| Crystal | Space group | Case | Functional | Remark | Result |
|---|---|---|---|---|---|
| Pb3O4 | Pbam | Co substituting for Pb (site 1 of 2), 1 in 12 | r²SCAN+rVV10 | - | total spin moment per cell 1 μ_B; maximum atom-resolved spin moment 0.872 μ_B |
| rhombohedral Bi2FeAlO6 | R-3, rhombohedral | neutral antisite iron on the bismuth sublattice, calculated in a cell of 40 atoms | r²SCAN+rVV10 | not the ground state | total spin moment per cell 25 μ_B; maximum atom-resolved spin moment 4.041 μ_B |
| post-perovskite MgGeO3 | Cmcm | Zn substituting for Ge, 1 in 6 | DFT (PBEsol) | - | total spin moment per cell 2 μ_B; maximum atom-resolved spin moment 0.255 μ_B |
| monoclinic SiO2 | Cc, monoclinic | substitutional bromine on the oxygen site (site 2 of 4), 1-in-24 replacement | DFT (PBEsol) | - | total spin moment per cell 1 μ_B; maximum atom-resolved spin moment 0.124 μ_B |
| LiBa4Ta3O12 | Im-3m | neutral Ta vacancy, 40-atom cell | DFT (PBEsol) | - | total spin moment per cell 5 μ_B; maximum atom-resolved spin moment 0.934 μ_B |
| Sc2InAlN4 | Pmm2 | C substituting for N (site 1 of 8), 6.25% C | SCAN | doubtful: the moment doesn't fit the electron count, so bands are partly filled on this k-mesh | total spin moment per cell 0.890 μ_B; maximum atom-resolved spin moment 0.256 μ_B |
| cubic NpAl2 | Fd-3m, cubic | neutral nitrogen interstitial, calculated in a cell of 24 atoms | DFT (PBEsol) | doubtful: a reported test of magnetic order or of stability may not show what is said of it | total spin moment per cell 23.15 μ_B |
| orthorhombic Mo2VReTe8 | Imm2, orthorhombic | neutral missing tellurium atom (site 2 of 4), calculated in a cell of 24 atoms | SCAN+rVV10 | doubtful: the moment doesn't fit the electron count, so bands are partly filled on this k-mesh | total spin moment per cell 1.373 μ_B; maximum atom-resolved spin moment 1.032 μ_B |
| scheelite-type CaSeO4 | - | neutral missing calcium atom, calculated in a cell of 24 atoms | r2SCAN meta-GGA | - | total spin moment per cell 2 μ_B; maximum atom-resolved spin moment 0.307 μ_B |
| orthorhombic ordered In0.4Al0.6P0.2Sb0.8 | Imm2, orthorhombic | substitutional tin on the antimony site (site 2 of 4), 1-in-20 replacement | r2SCAN meta-GGA | doubtful | total spin moment per cell 0.250 μ_B; maximum atom-resolved spin moment 0.033 μ_B |
| orthorhombic ordered Ga0.75Al0.25P0.75As0.25 | Pmm2, orthorhombic | neutral antisite gallium on the arsenic sublattice (next to 4 Al), calculated in a cell of 32 atoms | SOGGA | doubtful: the moment doesn't fit the electron count, so bands are partly filled on this k-mesh | total spin moment per cell 1 μ_B; maximum atom-resolved spin moment 0.176 μ_B |
| tetragonal InAsS4 | I-4, tetragonal | substitutional cadmium on the indium site, 1-in-5 replacement | DFT (PBEsol) | doubtful: the moment doesn't fit the electron count, so bands are partly filled on this k-mesh | total spin moment per cell 0.525 μ_B; maximum atom-resolved spin moment 0.039 μ_B |